DFT results

When Sr on Hf's site next to interstitial Cu in monoclinic HfO2 (space group P21/c) (charge 0, spin 1/2, about C1 symmetry, nucleus: Cu with 4 O at 1.90 to 1.93 Å and 2 Hf at 2.55 Å, part of the defect and with the most spin) is calculated with HSE06 (remark: transition-metal guests' couplings missed their lab check; much of the isotropic part may be the PAW potential's error; the orbital term is left out, and may be large), the isotropic ⁶³Cu hyperfine coupling a is -378 MHz.